DFT results

B on Ge's site next to S on Ge's site in diamond-cubic Ge (Fd-3m) (at the measured lattice, charge 0, spin 1/2, about Cs symmetry, nucleus: Ge with 4 Ge at 2.42 to 2.44 Å, 2.42 Å from the atom with the most spin) was studied in HSE06 (remark: rough, as it's sensitive to the k-mesh; the isotropic part lacks core polarization), where its a_iso(⁷³Ge) equals -4.64 MHz and its b(⁷³Ge) (hyperfine tensor with A∥ = a + 2b) equals -1.93 MHz.